DFT results

crystal, system, functional, remark, isotropic hyperfine interaction constant of the ¹⁷O nucleus [MHz], ¹⁷O hyperfine principal value (smallest in magnitude) [MHz], principal ¹⁷O HFCC (middle in magnitude) [MHz], principal value of A(¹⁷O) with the largest magnitude [MHz]
amorphous InGaZnO4 (cooled at 3 K/ps), "O atom (neighbours Ga at 1.87 Å (which has 4 O), Zn at 1.93 Å (4 O), Zn at 2.06 Å (4 O), Zn at 2.20 Å (4 O); 2.64 Å from the defect) at an O vacancy (charge +1; the missing O was bonded to 1 In, 1 Ga and 2 Zn; nearest metals Zn at 1.9 Å, Ga at 2.0 Å, In at 2.5 Å, Zn at 2.9 Å and Ga at 3.7 Å)", DFT-r2SCAN, not checked against measurements; a learned potential made the glass; this form is never the stable one in HSE06, -59.4, -48.6, -48.7, -81.0